Q: What does r²SCAN + T-matrix and Boltzmann transport give for arsenic on the carbon site in zincblende silicon carbide (charge state +1, free-carrier scattering neglected, defect concentration 1 × 10²⁰ cm⁻³, T = 300 K, RTA) (remark: this method missed its lab check on dopants that give free carriers; the defect's scattering is probably a little low; may not be converged in the phonon mesh)?
A: The frequency below which phonons contribute 50% of κL is 2.1 THz and the cutoff phonon mean free path for 50% accumulation of κ_lat is 2200 nm.

Task: estimate the r²SCAN + T-matrix and Boltzmann transport result for substitutional molybdenum in diamond (carbon) (charge q = 0, 2S = 2, n_def = 1×10²⁰ cm⁻³, T = 300 K, BTE-RTA) (remark: this method missed its lab check; leaves out scattering by the defect's spin or reorientation).
Answer: frequency below which phonons contribute 50% of κL 11 THz and cutoff phonon mean free path for 50% accumulation of κ_lat 150 nm

Task: estimate the HSE06 (partly with r²SCAN force constants) + T-matrix and Boltzmann transport result for silicon on the aluminum site in alpha-alumina in R-3c (charge state +1, free-carrier scattering neglected, defect concentration 1 × 10²⁰ cm⁻³, T = 300 K, RTA) (remark: the same calculation in r2SCAN missed its lab check on dopants that give free carriers; the defect's scattering is probably a little low).
Answer: frequency below which phonons contribute 50% of κL 4.8 THz and cutoff phonon mean free path for 50% accumulation of κ_lat 53 nm

Task: estimate the HSE06 (partly with r²SCAN force constants) + T-matrix and Boltzmann transport result for molybdenum on the gallium site in zincblende gallium arsenide (RTA at 300 K, q = +1, S = 2/2, n_def = 1×10²⁰ cm⁻³, without phonon–carrier scattering) (remark: the same calculation in r2SCAN missed its lab check on dopants that give free carriers; the defect's scattering is probably a little low; leaves out scattering by the defect's spin or reorientation; from a small supercell, whose images affect the defect strongly).
Answer: frequency below which phonons contribute 50% of κL 1.6 THz and cutoff phonon mean free path for 50% accumulation of κ_lat 240 nm